First-principles data

formula; case; method; remark; IR intensity loss per cell (equivalent single line of the same peak height) [km/mol]
OH-terminated α-cristobalite SiO₂(101) with 4.9 single Si-OH groups per nm²; "loss peak (mostly the O-H stretch of weakly hydrogen-bonded OH bonded to Si; the higher in wavenumber of 2 such) in the infrared difference spectrum (after less before, reacting groups only, field normal to the surface, 20 cm-1 line width) of the step O-H* + SiMe3Cl → O-SiMe2Cl* + CH4, 1.6 nm² surface cell"; r2SCAN+rVV10; "not checked against measurements; the product may have lower forms"; 1.7